crystal	case	theory	remark	result
substrate-free HfO2 film 5 cation layers thick, cut parallel to the (-111) plane of the monoclinic P21/c crystal	at +3% biaxial strain, bare	r²SCAN+rVV10	not checked against measurements	average cation Bader charge in cation layer 1 from the surface (averaged over both surfaces) 2.63 e; average cation Bader charge in cation layer 2 from the surface (averaged over both surfaces) 2.67 e; average cation Bader charge in cation layer 3 from the surface (averaged over both surfaces) 2.66 e
substrate-free Hf0.5Zr0.5O2 film 8 cation layers thick, cut parallel to the (-101) plane of the monoclinic P21/c crystal	Hf and Zr in alternate planes, at +1.5% biaxial strain, bare	r²SCAN+rVV10	not checked against measurements	average cation Bader charge in cation layer 1 from the surface (averaged over both surfaces) 2.58 e; average cation Bader charge in cation layer 2 from the surface (averaged over both surfaces) 2.65 e; average cation Bader charge in cation layer 3 from the surface (averaged over both surfaces) 2.66 e; average cation Bader charge in cation layer 4 from the surface (averaged over both surfaces) 2.67 e
freestanding ZrO2 membrane with (011) faces and 8 cation layers, derived from the polar oIII polymorph (Pca2_1)	polar axis c, bare, faces named by its polarization as cut	r²SCAN+rVV10	not checked against measurements; the film left that phase as it relaxed, and what it became depends on the search	cation Bader charge averaged over cation layer 1 (layer 1 at the positive polar face) 2.62 e; cation Bader charge averaged over cation layer 2 (layer 1 at the positive polar face) 2.64 e; cation Bader charge averaged over cation layer 3 (layer 1 at the positive polar face) 2.66 e; cation Bader charge averaged over cation layer 4 (layer 1 at the positive polar face) 2.67 e; cation Bader charge averaged over cation layer 5 (layer 1 at the positive polar face) 2.67 e; cation Bader charge averaged over cation layer 6 (layer 1 at the positive polar face) 2.66 e